Computed values

r2SCAN meta-GGA predicts that Zr8NbBi2 (C2/m) has a N(E_F) with SOC of 0.84 per eV per atom. r2SCAN meta-GGA predicts that K3Zn2PtO6 (C2/m) has a N(E_F) with SOC of 0.55 per eV per atom and a cohesive energy with SOC of 3.64 eV/atom. r2SCAN+rVV10 gives La3BiPO (P21/m) a N(E_F) with SOC of 0.43 per eV per atom. r2SCAN meta-GGA predicts that hexagonal Sn2Rh3Y (P6mm) has a N(E_F) with SOC of 0.24 per eV per atom. r2SCAN meta-GGA predicts that tetragonal Au3IrY4 (P4/mmm) has a N(E_F) with SOC of 0.58 per eV per atom. r2SCAN+rVV10 gives orthorhombic AuMnSe2 (Ibam) a N(E_F) with SOC of 0.08 per eV per atom. r2SCAN meta-GGA predicts that ZrMnIr (Imma) has a N(E_F) with SOC of 0.64 per eV per atom and a cohesive energy with SOC of 5.78 eV/atom. r2SCAN meta-GGA gives TaMo4 (I4/mmm) a N(E_F) with SOC of 0.37 per eV per atom. r2SCAN meta-GGA gives hexagonal In3CuPt2Y3 (P-62m) a N(E_F) with SOC of 0.52 per eV per atom. r2SCAN meta-GGA predicts that hexagonal Zr4BiN2S (P-6m2) has a N(E_F) with SOC of 0.46 per eV per atom. r2SCAN meta-GGA predicts that orthorhombic Au5Ba6Sb (Immm) has a N(E_F) with SOC of 0.71 per eV per atom. r2SCAN meta-GGA predicts that orthorhombic Sn2AgSr (Cmcm) has a N(E_F) with SOC of 0.30 per eV per atom. r2SCAN meta-GGA predicts that LaNpSn6 (P4/mmm) has a N(E_F) with SOC of 0.62 per eV per atom. r2SCAN+rVV10 predicts that cubic Bi12Rh4La (Im-3) has a N(E_F) with SOC of 0.73 per eV per atom. r2SCAN meta-GGA predicts that EuIrAl4Si2 (P4/mmm) has a N(E_F) with SOC of 0.27 per eV per atom. r2SCAN meta-GGA gives tetragonal In2HfSc9 (P4/mmm) a N(E_F) with SOC of 0.77 per eV per atom.